DFT results

r2SCAN on HSE06 geometries gives F on O's site in HfO2 in Pca21 (charge 0, spin 1/2, on the O site with 3 Hf at a mean 2.10 Å, about C1 symmetry, nucleus: Hf with 6 O at 2.06 to 2.38 Å and 1 F at 2.19 Å, with the most spin) (remark: hardly checked against measurements for such a metal; this charge is never the stable one; the electron may be partly the host's own; the orbital term is left out, and may be large; the isotropic part lacks core polarization) a Hf-177 isotropic HFCC of -12.6 MHz and a dipolar ¹⁷⁷Hf hyperfine coupling constant T (A∥ = a_iso + 2T) of 5.07 MHz.
r2SCAN on HSE06 geometries gives Ga on Hf's site in HfZrO4 in Pc (polar orthorhombic phase, Hf and Zr in alternate (001) planes, charge 0, spin 1/2, about C1 symmetry, nucleus: Hf with 7 O at 2.03 to 2.28 Å, 4.7 Å from the atom with the most spin) (remark: a lower, rearranged state exists; the isotropic part lacks core polarization) a Hf-177 isotropic HFCC of 2.41 MHz and a dipolar ¹⁷⁷Hf hyperfine coupling constant T (A∥ = a_iso + 2T) of 1.01 MHz.